Computed values

When WReS3Se in P3m1 is calculated with PBE+D3(BJ), the total magnetic moment per atom is 0.09 μB per atom. We ran RPBE on MnScO3 in #167 and found that its total magnetic moment per atom is 0.80 μB per atom. When AlFeLa2O6 in #123 is calculated with GGA-PBE, the total magnetic moment per atom is 0.25 μB per atom. When V3IrO8 in #12 is calculated with BLYP, the total magnetic moment per atom is 0.15 μB per atom.